Calculated properties

Q: What does r2SCAN give for configuration 352945 of monolayer InSe with 3 oxygen and 1 selenium atoms introduced?
A: The relative energy (starting structure = 0) is -0.61 eV.

Q: What does DD-r2SCANH with spin-orbit coupling give for rhombohedral perovskite lanthanum aluminate?
A: The smallest vertical gap relative to the band gap Eg, both from DD-r2SCANH is 0.01 eV.